DFT-HSE06 predicts that monoclinic H8Co3P2O12 (P21/c) has a mean radius of the first coordination shell around the cobalt site of 2.103 angstrom.